Simulation summary

[LAK on r2SCAN geometries] low-density a-InGaZnO₄ (ρ = 5.24 g/cm³), In atom (bonded to 5 O; 3.09 Å from the defect) at interstitial H (charge -1; as H on metal; nearest metals Zn at 1.6 Å, Zn at 2.6 Å, Ga at 2.7 Å, Zn at 3.1 Å and In at 3.1 Å) (remark: such values missed their lab check, which had only other elements; a learned potential made the glass; usually not the lowest form at this charge): quadrupole coupling C_Q of ¹¹⁵In = 162 MHz